Calculated properties

CrRuIrGa (F-43m), (1 1 0) face, t_film = 8.4 Å / DFT (PBEsol) (remark: not the ground state) / magnetic moment per atom: 0.47 μ_B/atom
Li2SnGeS4 (Cm), substitutional Ga impurity at the Ge site, sublattice concentration 1/4 / HSE06 hybrid DFT / calculated widest gap in the density of states around E_F: 2.270 eV / calculated energy gap between occupied and unoccupied states: 0.000 eV
Ti5CrC2N4 (P1), neutral vacant C site (next to 2 Cr and 4 Ti), vs. pure elements, 24 atoms/cell / PET-OMat-S (machine-learned potential) / energy of formation: 0.53 eV
ilmenite magnesium titanate / mBJ / calculated widest gap in the density of states around E_F: 4.672 eV / calculated energy gap between occupied and unoccupied states: 4.672 eV; vs lab value: band gap = 3.7 eV (298 K)
Ti3AuC (Cmcm), neutral antisite Ti on the Au sublattice, supercell of 30 atoms / r²SCAN+SOC / near-Fermi-level density of states (DOS, window half-width ≈ 0.4 eV): 0.760 states/eV per atom
K2NaGaAs2, film with its surfaces parallel to the (010) planes, thickness ≈ 7 Å, Cs substituted for the outermost K / r2SCAN meta-GGA / calculated E_g: 0.65 eV
InSbSe (Cm), free-standing 2D crystal, thickness 1 layer / PBEsol+D3(BJ) (remark: doubtful) / electron affinity (EA): 3.75 eV
ordered Mg0.2Hg0.8Te (Cm), substitutional Sb impurity at the Te site (site 5 of 5), sublattice concentration 1/15 / HSE06 hybrid DFT / calculated widest gap in the density of states around E_F: 0.444 eV / calculated energy gap between occupied and unoccupied states: 0.000 eV
FrLuS2, film with its surfaces parallel to the (11-20) planes, film thickness ~8 Å, plane indexed on the ordered lattice, Rb replacing the outermost Fr atoms / HISS / calculated E_g: 3.59 eV
RuNbO4 (P-421m) / MACE-MPA-0 (machine-learned potential) / atomic volume: 11.5 Å^3/atom
LaPt3Sb (I4mm) / r2SCAN meta-GGA / lattice parameter a: 4.216 Å / lattice parameter c: 11.81 Å / density: 13.38 g cm⁻³ / average nearest-neighbor distance ⟨d_NN⟩: 2.688 Å / minimum nearest-neighbour distance: 2.556 Å
Bi2O2ClBr (P4mm), Pb substituting for Bi (site 2 of 2), 1 in 8 / DFT-LDA / substitution energy E_sub: 1.32 eV
TiV3C2As2 (Cm) / PBEsol+DMFT / max. long-lived d moment (PM state): 0.158 μB / largest instantaneous d-electron local moment: 1.792 μB / QP mass enhancement: 1.192
BaAlSiF (P4/nmm) / HISS / calculated E_g: 0.00 eV
Au3InBiSb (Amm2) / PET-OMat-S (machine-learned potential) / Voigt–Reuss–Hill shear modulus: 10.29 GPa / Young's modulus (Voigt–Reuss–Hill average): 29.40 GPa / ω_max(Γ) of the simulation cell: 156.6 cm⁻¹ / formation energy referenced to the Cmcm phases of Au3InBi2 and Au3InSb2: 2.352 meV/atom / ν_H: 0.429 / longitudinal sound speed in the polycrystalline material: 2.669 km s⁻¹
ordered Cd0.75Hg0.25Te (I-42m) / r2SCAN meta-GGA / lattice parameter a: 6.565 Å / lattice parameter c: 13.11 Å
Hf2Mo3Si4 (P21/c), (1 0 0) face, t_film = 12.5 Å / HISS / calculated E_g: 0.00 eV
Mg2Al2S2Se3, neutral Se vacancy (6-fold site) in a sheet, 36-atom cell / DFT-LDA / calculated widest gap in the density of states around E_F: 0.917 eV / calculated energy gap between occupied and unoccupied states: 0.021 eV
Ir3Co4 (R3m), (11-20) face, t_film = 5.2 Å / r2SCAN meta-GGA / magnetic moment per atom: 1.33 μ_B/atom
ordered Mg0.5Hg0.5I (R-3m), (11-20) face, t_film = 6.1 Å / DFT-LDA (remark: doubtful: it includes the strain energy of another functional's geometry) / γ_surf: 0.18 J/m2
InAu2Sb (Pm) / HSE06 hybrid DFT / near-Fermi-level density of states (DOS, window half-width ≈ 0.4 eV): 0.350 states/eV per atom
half-Heusler TiNiSb, (1 1 0) face, t_film = 12.5 Å / vdW-DF-C09 (remark: doubtful: it includes the strain energy of another functional's geometry) / γ_surf: 1.47 J/m2
KNa2SbCl6 (R3) / HSE06 hybrid DFT / calculated widest gap in the density of states around E_F: 4.531 eV / calculated energy gap between occupied and unoccupied states: 4.531 eV
HfNi4Ga3 (P4/mmm) / DFT (PBEsol) / atomic volume: 12.7 Å^3/atom